PET-OMat-S (machine-learned potential) gives a neutral Ta vacancy (next to 2 As and 4 P) in Ta2Nb4As3P3 in Cm (36-atom cell, from the pure elements) an E_f of 2.94 eV. SevenNet-0 (machine-learned potential) predicts that neutral Ru on the P site (Ru_{P}) in CaRuFeP2 in I-4m2 (pure-element reservoirs, 25-atom supercell) has an E_f of 2.91 eV. r2SCAN+SOC gives neutral Zn on the Ge site (Zn_{Ge}) (5-fold site) in Sr2ZnGa4Ge3 in P-4m2 (pure-element reservoirs, 30-atom supercell) (remark: doubtful: it includes the strain energy of another functional's geometry) an E_f of -0.06 eV. DFT-r2SCAN gives a neutral missing Ta atom (V_{Ta}) (site 1 of 3) in Ta3Mo in Pmma (Mo-rich case, periodic cell with 32 atoms) an E_f of 4.57 eV.